compound & symmetry & method & result \\
\hline
Rh$_3$In$_2$Sn & P$\bar{3}$m1 & DFT (r2SCAN) & mean Rh Bader volume 17.9 Å^3; mean In Bader volume 14.9 Å^3; mean Sn Bader volume 16.1 Å^3 \\
Sc$_5$CoPt$_4$ & P4/mmm & DFT (r2SCAN) & mean Sc Bader volume 10.2 Å^3; mean Co Bader volume 21.0 Å^3; mean Pt Bader volume 25.3 Å^3 \\
Hg$_3$Ga$_4$I$_4$ & C2/m & r²SCAN+rVV10 & mean Hg Bader volume 34.2 Å^3; mean Ga Bader volume 22.4 Å^3; mean I Bader volume 42.5 Å^3 \\
YNiRh & Imma & DFT (r2SCAN) & mean Y Bader volume 14.4 Å^3; mean Ni Bader volume 14.7 Å^3; mean Rh Bader volume 19.7 Å^3 \\
TlCuInF$_6$ & Imma & r²SCAN+U & mean Tl Bader volume 32.6 Å^3; mean Cu Bader volume 8.7 Å^3; mean In Bader volume 11.2 Å^3; mean F Bader volume 15.1 Å^3 \\
NpTe$_2$ & P4/nmm & r²SCAN+rVV10 & mean Np Bader volume 22.6 Å^3; mean Te Bader volume 33.6 Å^3 \\
Dy5Sb3 & P63/mcm & r²SCAN+rVV10 & mean Dy Bader volume 21.1 Å^3; mean Sb Bader volume 36.4 Å^3 \\
HgPaCl4 & Imma & r²SCAN+rVV10 & mean Hg Bader volume 43.9 Å^3; mean Pa Bader volume 19.8 Å^3; mean Cl Bader volume 32.1 Å^3 \\
Y$_2$Pd$_5$Cu$_2$Zn & P4/mbm & DFT (r2SCAN) & mean Y Bader volume 14.4 Å^3; mean Pd Bader volume 19.4 Å^3; mean Cu Bader volume 12.5 Å^3; mean Zn Bader volume 14.3 Å^3 \\
GaPSe$_2$S$_2$ & C2 & r²SCAN+rVV10 & mean Ga Bader volume 13.6 Å^3; mean P Bader volume 12.6 Å^3; mean Se Bader volume 30.9 Å^3; mean S Bader volume 27.9 Å^3 \\
Sr$_2$MgCu & Amm2 & DFT (r2SCAN) & mean Sr Bader volume 26.5 Å^3; mean Mg Bader volume 34.5 Å^3; mean Cu Bader volume 48.0 Å^3 \\
CaGa2Se2S2 & Cccm & DFT (r2SCAN) & mean Ca Bader volume 14.9 Å^3; mean Ga Bader volume 12.6 Å^3; mean Se Bader volume 32.5 Å^3; mean S Bader volume 30.2 Å^3 \\
Sc2AgSi3 & Fmmm & DFT (r2SCAN) & mean Sc Bader volume 11.7 Å^3; mean Ag Bader volume 22.2 Å^3; mean Si Bader volume 20.0 Å^3 \\
Sc$_2$ZrIr & Cmcm & DFT (r2SCAN) & mean Sc Bader volume 13.0 Å^3; mean Zr Bader volume 25.7 Å^3; mean Ir Bader volume 33.2 Å^3 \\
Ce2Zn17 & R-3m & DFT (r2SCAN) & mean Ce Bader volume 21.4 Å^3; mean Zn Bader volume 15.3 Å^3 \\
Y4Cu3In & R-3m & DFT (r2SCAN) & mean Y Bader volume 17.2 Å^3; mean Cu Bader volume 25.8 Å^3; mean In Bader volume 32.4 Å^3 \\
La$_2$ZnMoO$_6$ & P$\bar{1}$ & r²SCAN+U & mean La Bader volume 18.1 Å^3; mean Zn Bader volume 8.4 Å^3; mean Mo Bader volume 10.2 Å^3; mean O Bader volume 12.3 Å^3 \\
La3Pd2PtSn3 & P-62m & DFT (r2SCAN) & mean La Bader volume 22.2 Å^3; mean Pd Bader volume 25.0 Å^3; mean Pt Bader volume 24.6 Å^3; mean Sn Bader volume 24.9 Å^3 \\
Y$_2$PdGe$_6$ & Amm2 & DFT (r2SCAN) & mean Y Bader volume 15.8 Å^3; mean Pd Bader volume 20.0 Å^3; mean Ge Bader volume 21.4 Å^3 \\
Fe$_2$Pt$_3$Au & P4/mmm & DFT (r2SCAN) & mean Fe Bader volume 9.8 Å^3; mean Pt Bader volume 17.5 Å^3; mean Au Bader volume 16.6 Å^3 \\
Zr$_4$Cr & I4/m & DFT (r2SCAN) & mean Zr Bader volume 21.4 Å^3; mean Cr Bader volume 22.9 Å^3 \\
Co$_7$Sb$_2$O$_{12}$ & C2 & r²SCAN+U & mean Co Bader volume 10.2 Å^3; mean Sb Bader volume 9.0 Å^3; mean O Bader volume 12.5 Å^3 \\
FeNiRh2 & I-4m2 & DFT (r2SCAN) & mean Fe Bader volume 10.1 Å^3; mean Ni Bader volume 11.0 Å^3; mean Rh Bader volume 15.0 Å^3 \\
Zn$_2$GeF$_8$ & C2/m & DFT (r2SCAN) & mean Zn Bader volume 8.8 Å^3; mean Ge Bader volume 5.4 Å^3; mean F Bader volume 12.8 Å^3 \\
RbMnBr$_2$F & P4/mmm & r²SCAN+U+rVV10 & mean Rb Bader volume 26.1 Å^3; mean Mn Bader volume 11.7 Å^3; mean Br Bader volume 35.0 Å^3; mean F Bader volume 16.5 Å^3 \\
KTeI$_3$ & P1 & r²SCAN+rVV10 & mean K Bader volume 23.9 Å^3; mean Te Bader volume 33.1 Å^3; mean I Bader volume 52.0 Å^3 \\
Sc2Ni6P5 & I4/mmm & DFT (r2SCAN) & mean Sc Bader volume 10.5 Å^3; mean Ni Bader volume 11.1 Å^3; mean P Bader volume 15.3 Å^3 \\
BaCu & Pnma & DFT (r2SCAN) & mean Ba Bader volume 38.4 Å^3; mean Cu Bader volume 32.1 Å^3 \\
Li$_2$PaNpO$_6$ & R$\bar{3}$ & DFT (r2SCAN) & mean Li Bader volume 3.3 Å^3; mean Pa Bader volume 15.8 Å^3; mean Np Bader volume 15.0 Å^3; mean O Bader volume 15.3 Å^3 \\
Ba$_2$BeN$_2$ & I4/mmm & DFT (r2SCAN) & mean Ba Bader volume 26.2 Å^3; mean Be Bader volume 2.8 Å^3; mean N Bader volume 23.5 Å^3 \\
PbCdSnBr$_6$ & P4$_2$nm & r²SCAN+rVV10 & mean Pb Bader volume 25.4 Å^3; mean Cd Bader volume 17.2 Å^3; mean Sn Bader volume 23.5 Å^3; mean Br Bader volume 39.9 Å^3 \\
CrBr$_3$ & R$\bar{3}$ & r²SCAN+U+rVV10 & mean Cr Bader volume 10.1 Å^3; mean Br Bader volume 32.1 Å^3 \\